Calculated properties

| Compound | Symmetry | Method | Gravimetric heat capacity at constant volume (298 K) [kJ/(kg K)] |
|---|---|---|---|
| C5H9N2O8Tm | C2221 | r²SCAN+rVV10 | 0.752 |